Simulation summary

C22H32Cl2Cu2N6O10 (No. 2) by r2SCAN+rVV10 → occupation n_2p per C atom 2.8, DOS-weighted average of E − E_VBM over occupied C 2p states -5.61 eV, occupation n_2p per O atom 4.7, DOS-weighted average of E − E_VBM over occupied O 2p states -4.35 eV, occupation n_3p per Cl atom 1.4, DOS-weighted average of E − E_VBM over occupied Cl 3p states -8.96 eV